HSE06 run on a Ga vacancy near the interface of pseudomorphic Al0.25Ga0.75N on GaN(0001), 1.0 Å into the GaN from interface 1, the Ga face, (0001), of GaN against Al0.25Ga0.75N, at a site bonded to 4 N (remark: one site in one model) finished: net spin magnetic moment in charge state 0 = 3 Bohr magnetons, smallest N-N interatomic distance across the vacant site (charge state 0) = 3.44 Å, Hirshfeld spin moment of the N atom carrying the most spin, charge state 0 = 0.69 Bohr magnetons
RPBE-D3(0) on r²SCAN+rVV10 geometries run on one Se atom on free-standing graphene with a trivacancy, at the transition state for passing through (remark: bonds of the sheet break open) finished: net magnetic moment = 1.99 Bohr magnetons
HSE06 run on B on C's site with added H near the interface of SiO2 on the polar faces of 4H-SiC, 1.3 Å into the 4H-SiC from interface 1, the Si face, (0001), of 4H-SiC against SiO2 (remark: one site in one model; its depth differs with its charge) finished: net spin magnetic moment in charge state +2 = 0.00 Bohr magnetons
HSE06 run on interstitial carbon near the 4H-SiC(0001)/Al2O3 interface, 3.6 Å into the 4H-SiC from interface 2, the C face, (000-1), of 4H-SiC against Al2O3, bonded to 1 C + 3 Si at charge +2, bonded to 1 C + 3 Si at charge -2 (remark: one site in one model) finished: net spin magnetic moment in charge state 0 = 0.00 Bohr magnetons, shortest bond length of the C atom, to C, charge state 0 = 1.386 Å, atomic charge of C in the intrinsic atomic orbital basis, charge state 0 = -0.73 e